PBEsol predicts that Ba3ZrTi2O9 (P4/mmm, No. 123) (-0.5% (001) biaxial strain) has a lattice strain perpendicular to the (001) planes of 0.309 %.